Computed values

Compound & Space group & Case & Method & Result & measured \\
\hline
monoclinic AgK$_2$Rb$_2$F$_5$ & #12 & - & HSE06+BSE & E$_b$^exc of the direct-exciton ground state 2.449 eV & - \\
orthorhombic Mg$_3$CdF$_8$ & #71 & - & HSE06+BSE & E$_b$^exc of the direct-exciton ground state 1.846 eV; first bright exciton energy E$_X$ 6.333 eV; index of refraction n at a wavelength of 589 nm accounting for electron-hole attraction 1.478 & - \\
monoclinic BaNbSbO$_6$ & #8 & - & HSE06+BSE & E$_b$^exc of the direct-exciton ground state 1.150 eV; first bright exciton energy E$_X$ 3.703 eV; index of refraction n at a wavelength of 589 nm accounting for electron-hole attraction 2.053 & - \\
tetragonal Rb$_2$CdF$_4$ & #139 & biaxially strained by +1.6% in the (001) plane & HSE06+BSE & E$_b$^exc of the direct-exciton ground state 1.600 eV; first bright exciton energy E$_X$ 5.343 eV; index of refraction n at a wavelength of 589 nm accounting for electron-hole attraction 1.553 & - \\
tetragonal NaLiCdTiO$_4$ & #82 & - & HSE06+BSE & E$_b$^exc of the direct-exciton ground state 0.764 eV; first bright exciton energy E$_X$ 4.459 eV; index of refraction n at a wavelength of 589 nm accounting for electron-hole attraction 1.993 & - \\
H3SBr & R3m & - & HSE06+BSE & E$_b$^exc of the direct-exciton ground state 0.770 eV; first bright exciton energy E$_X$ 5.001 eV; index of refraction n at a wavelength of 589 nm accounting for electron-hole attraction 2.163 & - \\
double perovskite Ba2ScNbO6 & Fm-3m & at 16 GPa & HSE06+BSE & E$_b$^exc of the direct-exciton ground state 0.489 eV; index of refraction n at a wavelength of 589 nm accounting for electron-hole attraction 2.329 & - \\
hexagonal SnO$_2$ (tin dioxide) & #182 & - & HSE06+BSE & E$_b$^exc of the direct-exciton ground state 1.141 eV; first bright exciton energy E$_X$ 3.216 eV; index of refraction n at a wavelength of 589 nm accounting for electron-hole attraction 1.809 & SnO2 (P42/mnm): refractive index 1.997 (at 589 nm); SnO2 (rutile, P42/mnm): exciton binding energy 0.033 eV (single crystal, 1.3 K, Rydberg of series n = 2 to 5, exciton absorption series) \\